Calculated properties

Task: estimate the PBE result for a neutral Na-on-In antisite in Na3AgIn2 in Fd-3m (24-atom cell, from the pure elements) (remark: doubtful: it includes the strain energy of another functional's geometry).
Answer: energy of formation 0.54 eV